Relaxed structures from a DFT study of Si2Cl6 adsorbed on hydroxylated wurtzite ZnO(0001), with 5.6 bridging OH per nm²

They can include metastable forms and reference structures, such as a clean host or a free molecule. Learned potentials proposed many of the starting structures, and made any amorphous part.

A slab (Cl6H12O54Si2Zn48), relaxed in r2SCAN+rVV10 with the first 54 atoms held:
122
Lattice="11.174 0 0 -5.587 9.677 0 0 0 33" pbc="T T F"
H 0.863 1.576 5
H 6.45 1.576 5
H 0.863 4.802 5
H 6.45 4.801 5
H 0.863 8.027 5
H 6.45 8.027 5
O 0.86 1.577 5.964
O 6.447 1.577 5.964
O 3.672 3.197 5.997
O 9.259 3.197 5.997
O 0.86 4.803 5.964
O 6.447 4.803 5.964
O -1.915 6.423 5.997
O 3.672 6.423 5.997
O 0.86 8.028 5.964
O 6.447 8.029 5.964
O -1.915 9.648 5.997
O 3.672 9.649 5.997
Zn 4.475 1.585 6.592
Zn 10.062 1.585 6.592
Zn 1.898 3.19 6.626
Zn 7.486 3.19 6.626
Zn -1.112 4.81 6.592
Zn 4.475 4.81 6.592
Zn -3.688 6.416 6.626
Zn 1.899 6.416 6.626
Zn -1.112 8.036 6.592
Zn 4.475 8.036 6.592
Zn -3.688 9.642 6.626
Zn 1.898 9.642 6.626
O 4.606 1.587 8.586
O 10.193 1.587 8.586
O 1.752 3.179 8.559
O 7.339 3.179 8.559
O -0.981 4.812 8.586
O 4.606 4.812 8.586
O 1.752 6.405 8.559
O 7.339 6.405 8.559
O -0.981 8.038 8.586
O 4.606 8.038 8.586
O -3.836 9.63 8.559
O 1.752 9.63 8.559
Zn 3.638 3.2 9.166
Zn 9.225 3.2 9.166
Zn -1.949 6.425 9.166
Zn 3.638 6.425 9.166
Zn -1.949 9.651 9.166
Zn 3.638 9.651 9.166
Zn 0.864 1.565 9.272
Zn 6.451 1.565 9.272
Zn 0.864 4.791 9.272
Zn 6.451 4.79 9.272
Zn 0.864 8.016 9.272
Zn 6.451 8.016 9.272
O -1.956 6.411 11.137
O 3.633 6.444 11.134
O -1.996 9.629 11.139
O 3.634 9.647 11.134
O 0.874 1.611 11.23
O 6.393 1.581 11.205
O 3.608 3.165 11.153
O 9.178 3.199 11.17
O 0.901 4.831 11.24
O 6.456 4.803 11.21
O 0.865 8.013 11.197
O 6.486 7.977 11.214
Zn 10.153 1.581 11.736
Zn -1.003 4.821 11.743
Zn 4.552 4.802 11.707
Zn 4.521 1.543 11.821
Zn -1.023 8.03 11.758
Zn 4.599 8.038 11.757
Zn 1.765 9.647 11.813
Zn 1.803 3.219 11.937
Zn 7.306 3.173 11.885
Zn 7.413 6.374 11.938
Zn 1.828 6.461 11.918
Zn -3.832 9.624 11.858
O 4.518 4.801 13.633
O 7.353 0.01 13.725
O 10.147 1.609 13.722
O -0.972 4.762 13.714
O -0.995 8.044 13.691
O 4.672 8.116 13.707
O 4.43 1.456 13.787
O -3.944 9.623 13.816
O 7.287 3.134 13.871
O 7.494 6.267 13.903
O 1.927 6.552 13.899
O 1.795 3.284 13.954
Zn 9.17 3.212 14.067
Zn 3.624 9.646 14.22
Zn 0.818 1.605 14.424
Zn 3.728 3.189 14.406
Zn 3.817 6.476 14.354
Zn -2.063 9.519 14.369
Zn 0.856 4.984 14.46
Zn -1.802 6.434 14.502
Zn 6.269 1.51 14.619
Zn 6.272 4.76 14.583
Zn 6.484 7.876 14.562
Zn 0.78 8.12 14.592
O 5.319 3.189 15.71
O -0.106 6.349 15.681
O 5.392 6.423 15.679
O 0.731 9.648 16.027
O 0.336 1.728 16.321
Cl -2.812 8.35 16.318
O 3.362 9.605 16.261
H 7.965 0.052 16.408
H -0.165 6.363 16.642
H 5.334 6.496 16.636
H 9.464 0.625 16.69
H 5.191 3.218 16.663
H 0.079 9.598 16.734
Cl 8.607 3.794 16.804
Cl 2.146 4.116 17.069
Si 0.756 2.614 17.539
Si -1.16 3.708 18.345
Cl -0.885 5.622 19.005
Cl 1.585 1.617 19.121
Cl 9.118 2.625 19.824

A slab (Cl6H12O54Si2Zn48), relaxed in r2SCAN+rVV10 with the first 54 atoms held:
122
Lattice="11.174 0 0 -5.587 9.677 0 0 0 33" pbc="T T F"
H 0.863 1.576 5
H 6.45 1.576 5
H 0.863 4.802 5
H 6.45 4.801 5
H 0.863 8.027 5
H 6.45 8.027 5
O 0.86 1.577 5.964
O 6.447 1.577 5.964
O 3.672 3.197 5.997
O 9.259 3.197 5.997
O 0.86 4.803 5.964
O 6.447 4.803 5.964
O -1.915 6.423 5.997
O 3.672 6.423 5.997
O 0.86 8.028 5.964
O 6.447 8.029 5.964
O -1.915 9.648 5.997
O 3.672 9.649 5.997
Zn 4.475 1.585 6.592
Zn 10.062 1.585 6.592
Zn 1.898 3.19 6.626
Zn 7.486 3.19 6.626
Zn -1.112 4.81 6.592
Zn 4.475 4.81 6.592
Zn -3.688 6.416 6.626
Zn 1.899 6.416 6.626
Zn -1.112 8.036 6.592
Zn 4.475 8.036 6.592
Zn -3.688 9.642 6.626
Zn 1.898 9.642 6.626
O 4.606 1.587 8.586
O 10.193 1.587 8.586
O 1.752 3.179 8.559
O 7.339 3.179 8.559
O -0.981 4.812 8.586
O 4.606 4.812 8.586
O 1.752 6.405 8.559
O 7.339 6.405 8.559
O -0.981 8.038 8.586
O 4.606 8.038 8.586
O -3.836 9.63 8.559
O 1.752 9.63 8.559
Zn 3.638 3.2 9.166
Zn 9.225 3.2 9.166
Zn -1.949 6.425 9.166
Zn 3.638 6.425 9.166
Zn -1.949 9.651 9.166
Zn 3.638 9.651 9.166
Zn 0.864 1.565 9.272
Zn 6.451 1.565 9.272
Zn 0.864 4.791 9.272
Zn 6.451 4.79 9.272
Zn 0.864 8.016 9.272
Zn 6.451 8.016 9.272
O 3.622 3.163 11.128
O 9.197 3.214 11.127
O -2.002 6.436 11.132
O 3.585 6.409 11.127
O -2.013 9.665 11.13
O 3.571 9.657 11.136
O 0.857 1.573 11.207
O 6.473 1.577 11.243
O 0.892 4.781 11.235
O 6.473 4.81 11.222
O 0.897 8.02 11.245
O 6.44 8.002 11.214
Zn 10.134 1.587 11.718
Zn -1.027 4.83 11.695
Zn 4.56 4.796 11.69
Zn 4.535 8.037 11.699
Zn -1.033 8.054 11.669
Zn 4.57 1.564 11.761
Zn 1.813 3.144 11.906
Zn 7.388 3.206 11.919
Zn 1.793 6.391 11.932
Zn -3.851 9.627 11.897
Zn 7.362 6.42 11.96
Zn 1.779 9.647 11.972
O 10.101 1.614 13.644
O 4.517 4.788 13.608
O -1.004 4.907 13.637
O 4.447 8.044 13.62
O -1.029 8.119 13.595
O 4.589 1.508 13.717
O 1.863 3.09 13.884
O 7.459 3.255 13.901
O -3.919 9.609 13.857
O 1.782 6.337 13.984
O 7.388 6.442 13.954
O 1.743 9.647 14.019
Zn -1.827 3.266 14.328
Zn 3.72 6.397 14.336
Zn -1.877 6.5 14.316
Zn -2.04 9.656 14.256
Zn 9.278 0 14.367
Zn 3.755 3.16 14.394
Zn 0.787 4.656 14.395
Zn 0.735 7.967 14.435
Zn 6.374 1.704 14.543
Zn 0.686 1.544 14.625
Zn 6.278 4.848 14.569
Zn 6.208 8.04 14.593
O 5.414 3.261 15.626
O -0.234 3.322 15.661
O 5.278 6.451 15.686
O 5.248 9.668 15.707
O -0.546 7.018 15.839
H -1.311 8.262 16.194
O -1.847 9.146 16.213
H -0.268 3.323 16.622
H 5.355 3.28 16.589
H 5.182 6.442 16.643
H -0.322 6.527 16.636
H 5.175 9.675 16.666
Cl 2.547 1.846 16.851
Cl 6.246 0.453 17.025
Si 4.061 0.388 17.576
Cl 5.185 3.737 18.814
Cl -2.044 8.536 18.932
Si 4.513 1.85 19.384
Cl 2.824 2.178 20.494
Cl 5.955 1.104 20.626

A slab (Cl6H12O54Si2Zn48), relaxed in r2SCAN+rVV10 with the first 54 atoms held:
122
Lattice="11.174 0 0 -5.587 9.677 0 0 0 33" pbc="T T F"
H 0.863 1.576 5
H 6.45 1.576 5
H 0.863 4.802 5
H 6.45 4.801 5
H 0.863 8.027 5
H 6.45 8.027 5
O 0.86 1.577 5.964
O 6.447 1.577 5.964
O 3.672 3.197 5.997
O 9.259 3.197 5.997
O 0.86 4.803 5.964
O 6.447 4.803 5.964
O -1.915 6.423 5.997
O 3.672 6.423 5.997
O 0.86 8.028 5.964
O 6.447 8.029 5.964
O -1.915 9.648 5.997
O 3.672 9.649 5.997
Zn 4.475 1.585 6.592
Zn 10.062 1.585 6.592
Zn 1.898 3.19 6.626
Zn 7.486 3.19 6.626
Zn -1.112 4.81 6.592
Zn 4.475 4.81 6.592
Zn -3.688 6.416 6.626
Zn 1.899 6.416 6.626
Zn -1.112 8.036 6.592
Zn 4.475 8.036 6.592
Zn -3.688 9.642 6.626
Zn 1.898 9.642 6.626
O 4.606 1.587 8.586
O 10.193 1.587 8.586
O 1.752 3.179 8.559
O 7.339 3.179 8.559
O -0.981 4.812 8.586
O 4.606 4.812 8.586
O 1.752 6.405 8.559
O 7.339 6.405 8.559
O -0.981 8.038 8.586
O 4.606 8.038 8.586
O -3.836 9.63 8.559
O 1.752 9.63 8.559
Zn 3.638 3.2 9.166
Zn 9.225 3.2 9.166
Zn -1.949 6.425 9.166
Zn 3.638 6.425 9.166
Zn -1.949 9.651 9.166
Zn 3.638 9.651 9.166
Zn 0.864 1.565 9.272
Zn 6.451 1.565 9.272
Zn 0.864 4.791 9.272
Zn 6.451 4.79 9.272
Zn 0.864 8.016 9.272
Zn 6.451 8.016 9.272
O 3.616 3.169 11.132
O 9.195 3.212 11.139
O -1.991 6.435 11.124
O 3.59 6.392 11.136
O -2.005 9.662 11.127
O 3.588 9.657 11.138
O 0.847 1.579 11.2
O 0.883 4.791 11.235
O 6.474 4.812 11.232
O 0.911 8.012 11.236
O 6.436 7.997 11.204
O 6.487 1.581 11.252
Zn 4.574 1.569 11.735
Zn -1.031 4.831 11.713
Zn 4.564 4.789 11.719
Zn -1.019 8.048 11.661
Zn 4.537 8.027 11.704
Zn 10.136 1.588 11.751
Zn 1.795 3.151 11.897
Zn 7.393 3.218 11.934
Zn 1.797 6.388 11.947
Zn 7.379 6.434 11.948
Zn -3.858 9.628 11.868
Zn 1.793 9.63 11.953
O 4.447 8.014 13.622
O -0.992 8.121 13.578
O 4.607 1.525 13.698
O 10.103 1.616 13.679
O 4.544 4.732 13.654
O -1.027 4.91 13.656
O -3.922 9.602 13.806
O 1.823 3.105 13.866
O 7.424 6.474 13.929
O 7.428 3.274 13.956
O 1.795 6.326 13.998
O 1.761 9.624 13.996
Zn -2.038 9.647 14.192
Zn 6.408 1.651 14.442
Zn 3.695 3.119 14.368
Zn -1.817 3.263 14.362
Zn 0.765 4.668 14.417
Zn 3.733 6.37 14.355
Zn -1.855 6.532 14.358
Zn 3.71 9.655 14.383
Zn 6.321 4.91 14.537
Zn 0.738 7.952 14.485
Zn 6.224 8.054 14.601
Zn 0.725 1.51 14.673
O -0.219 3.344 15.709
O 5.33 6.43 15.659
O 5.251 9.632 15.698
O -0.551 7.053 15.858
O -1.94 9.262 16.132
Cl 5.285 3.146 16.22
O 2.353 1.583 16.305
H -1.429 8.419 16.277
H 5.286 6.374 16.619
H -0.345 3.411 16.661
H -0.311 6.567 16.654
H 5.242 9.567 16.659
H 2.03 2.353 16.793
Cl 6.772 0.112 17.026
Si 3.053 0.531 17.45
Cl -3.83 8.703 18.15
Si 5.218 0.39 18.457
Cl 2.434 1.992 19.035
Cl -0.32 8.279 19.485
Cl 5.919 1.845 19.689

A slab (Cl6H12O54Si2Zn48), relaxed in r2SCAN+rVV10 with the first 54 atoms held:
122
Lattice="11.174 0 0 -5.587 9.677 0 0 0 33" pbc="T T F"
H 0.863 1.576 5
H 6.45 1.576 5
H 0.863 4.802 5
H 6.45 4.801 5
H 0.863 8.027 5
H 6.45 8.027 5
O 0.86 1.577 5.964
O 6.447 1.577 5.964
O 3.672 3.197 5.997
O 9.259 3.197 5.997
O 0.86 4.803 5.964
O 6.447 4.803 5.964
O -1.915 6.423 5.997
O 3.672 6.423 5.997
O 0.86 8.028 5.964
O 6.447 8.029 5.964
O -1.915 9.648 5.997
O 3.672 9.649 5.997
Zn 4.475 1.585 6.592
Zn 10.062 1.585 6.592
Zn 1.898 3.19 6.626
Zn 7.486 3.19 6.626
Zn -1.112 4.81 6.592
Zn 4.475 4.81 6.592
Zn -3.688 6.416 6.626
Zn 1.899 6.416 6.626
Zn -1.112 8.036 6.592
Zn 4.475 8.036 6.592
Zn -3.688 9.642 6.626
Zn 1.898 9.642 6.626
O 4.606 1.587 8.586
O 10.193 1.587 8.586
O 1.752 3.179 8.559
O 7.339 3.179 8.559
O -0.981 4.812 8.586
O 4.606 4.812 8.586
O 1.752 6.405 8.559
O 7.339 6.405 8.559
O -0.981 8.038 8.586
O 4.606 8.038 8.586
O -3.836 9.63 8.559
O 1.752 9.63 8.559
Zn 3.638 3.2 9.166
Zn 9.225 3.2 9.166
Zn -1.949 6.425 9.166
Zn 3.638 6.425 9.166
Zn -1.949 9.651 9.166
Zn 3.638 9.651 9.166
Zn 0.864 1.565 9.272
Zn 6.451 1.565 9.272
Zn 0.864 4.791 9.272
Zn 6.451 4.79 9.272
Zn 0.864 8.016 9.272
Zn 6.451 8.016 9.272
O 3.605 3.157 11.127
O 9.224 3.208 11.128
O 3.581 6.397 11.139
O -1.991 6.467 11.136
O -1.966 9.627 11.128
O 9.19 0.001 11.151
O 0.872 1.567 11.214
O 6.493 1.592 11.232
O 0.91 4.786 11.232
O 6.433 4.79 11.21
O 6.405 7.995 11.19
O 0.887 8.033 11.273
Zn 4.576 1.565 11.717
Zn -1.015 4.845 11.659
Zn 4.534 4.778 11.746
Zn 4.517 8.028 11.719
Zn 10.16 1.6 11.776
Zn -1.021 8.047 11.804
Zn -3.817 9.594 11.817
Zn 1.808 3.15 11.931
Zn 7.41 3.227 11.894
Zn 7.34 6.408 11.882
Zn 1.79 6.399 11.954
Zn 1.802 9.665 11.95
O 4.63 1.477 13.65
O -0.991 4.963 13.579
O 4.402 8.022 13.645
O 10.201 1.67 13.73
O 4.45 4.704 13.672
O -3.847 9.46 13.746
O 7.297 6.398 13.834
O -1.016 8.086 13.788
O 1.806 3.08 13.924
O 7.508 3.312 13.866
O 7.403 0.063 13.997
O 1.763 6.369 14.004
Zn -1.772 3.331 14.341
Zn -2.011 6.469 14.272
Zn -2.005 9.668 14.345
Zn 9.341 0.028 14.398
Zn 6.423 1.754 14.412
Zn 0.777 4.685 14.402
Zn 3.71 6.36 14.383
Zn 0.862 1.383 14.528
Zn 3.731 3.041 14.478
Zn 6.21 7.967 14.527
Zn 0.835 8.07 14.47
Zn 6.261 4.804 14.562
O 5.48 3.13 15.648
O 5.357 6.362 15.663
O 5.365 9.624 15.66
O -0.474 3.929 15.867
Cl 2.849 1.206 16.278
H -1.201 5.391 16.341
O -1.665 6.27 16.271
O 0.318 8.146 16.379
H -0.992 6.957 16.481
H 5.411 2.999 16.599
H -0.169 3.346 16.57
H 5.297 6.351 16.622
H 5.325 9.614 16.621
Cl 8.291 1.764 17.026
Cl 3.074 7.508 17.417
Si 1.159 8.268 17.702
Si 7.209 0.745 18.474
Cl 5.535 1.844 18.877
Cl 0.317 7.261 19.274
Cl 8.374 0.687 20.143
